Simulation summary

According to r²SCAN+D4, γ-GaSe [R3m] (+1.5% biaxial strain in the (0001) plane) (remark: without LO-TO splitting) has a highest zone-center phonon of 304 cm-1. When unstrained GaSe (γ, R3m) is measured, the highest zone-centre phonon is 307.4 cm⁻¹ (single crystal, 298 K, A1 mode, Raman scattering). According to DFT (PBE), LiBeBi [P6₃/mmc] (remark: without LO-TO splitting) has a highest zone-center phonon of 496 cm-1. At the DFT (PBE) level, Fe₂CoGa [P4/mmm] (remark: without LO-TO splitting) shows a highest zone-center phonon of 275 cm-1. At the DFT (PBEsol) level, GaAl₂ [P3̄m1] ((0001) in-plane biaxial strain of +2.4%, no out-of-plane cell relaxation) (remark: without LO-TO splitting) shows a highest zone-center phonon of 258 cm-1. At the PET-OMAD-S (machine-learned potential) level, RuPt [P4/mmm] ((001) plane strained biaxially by +0.8%) (remark: without LO-TO splitting) shows a highest zone-center phonon of 202 cm-1. According to SevenNet-l3i5+D3(BJ) (machine-learned potential), CSn₃O₈ [R3m] (remark: without LO-TO splitting) has a highest zone-center phonon of 1160 cm-1. According to DFT (PBE), MoAl₂ [P4/mmm] ((001) plane strained biaxially by +1.5%) (remark: without LO-TO splitting) has a highest zone-center phonon of 351 cm-1. At the SevenNet-l3i5 (machine-learned potential) level, LuCrO3 [Pnma] (remark: not the ground state; without LO-TO splitting) shows a highest zone-center phonon of 670 cm-1.